DFT results

cesium lanthanum lead fluoride (CsLaPbF6) (P321), P3 configuration, 40% heteroatomic pairs by HSE06 => energy relative to the P3 order with 60% unlike pairs 4.977 meV/atom